ωB97M-V/SMD//B3LYP-D4 predicts that the third transition state in the aqueous cleavage of the Si-F bond of Si(SiH3)3-F (a cluster model of silicon after a halogen's etch) by water (2 further explicit waters, in pure water, associative path; at this point: Si-F breaks and 2 H transfers) has a Wiberg bond order between the central Si and the leaving F of 0.27, a charge of the central Si in Knizia's intrinsic atomic orbital scheme of 0.69 e and an IAO partial charge of the leaving fluorine atom of -0.64 e.